Q: What does r²SCAN+rVV10 give for non-crystalline Si0.67C0.33 (density 2.376 g/cm³) (remark: a learned potential made the glass)?
A: The isochoric specific heat capacity from harmonic phonons at 100 K is 0.228 J/g·K, the isochoric specific heat capacity from harmonic phonons at 150 K is 0.406 J/g·K, the isochoric specific heat capacity from harmonic phonons at 200 K is 0.553 J/g·K, the isochoric specific heat capacity from harmonic phonons at 250 K is 0.668 J/g·K, the isochoric specific heat capacity from harmonic phonons at 300 K is 0.754 J/g·K and the isochoric specific heat capacity from harmonic phonons at 400 K is 0.870 J/g·K.